With DFT-r2SCAN, we obtain for zinc impurity at the (10-11)[1-210] symmetric tilt boundary in hexagonal close-packed ruthenium (one segregated atom for every 0.66 nm² of boundary) (remark: this method missed its lab check) a segregation energy from a substitutional site in bulk Ru (negative if bound) (most stable site) of -0.54 eV.